Calculated properties

Sc6As5Se in C2/m
functional: r²SCAN
magnetic moment: 0.00 μB/atom

intermetallic Mg₄Hg₂CdGa in I4/mcm
functional: r²SCAN
total density of states (TDOS) at EF: 0.35 per eV per atom